First-principles data

Q: What does r2SCAN give for NbAl (#123)?
A: The width of hyperbolic range is 0.00 eV and the mean interband ε2 from 800 to 2500 nm is 35.

Q: What does r²SCAN+rVV10 give for AsTe (#139)?
A: The width of hyperbolic range is 0.00 eV and the mean interband ε2 from 800 to 2500 nm is 64.

Task: estimate the r2SCAN result for Sr4PdAg2 (#12).
Answer: width of hyperbolic range 0.00 eV and mean interband ε2 from 800 to 2500 nm 30

Q: What does r2SCAN give for Sc6RhPd5 (Cmmm)?
A: The width of hyperbolic range is 0.00 eV and the mean interband ε2 from 800 to 2500 nm is 13.

Task: estimate the r²SCAN+U result for CaLaNiO4 (#107).
Answer: width of hyperbolic range 0.30 eV and mean interband ε2 from 800 to 2500 nm 4.5

Task: estimate the r2SCAN result for CuAuIn (#74).
Answer: width of hyperbolic range 0.00 eV and mean interband ε2 from 800 to 2500 nm 45

Q: What does r2SCAN give for Sr2Pd5Si4 (#64)?
A: The width of hyperbolic range is 0.00 eV and the mean interband ε2 from 800 to 2500 nm is 27.

Task: estimate the r2SCAN result for La3NiC4 (#12).
Answer: width of hyperbolic range 0.00 eV and mean interband ε2 from 800 to 2500 nm 32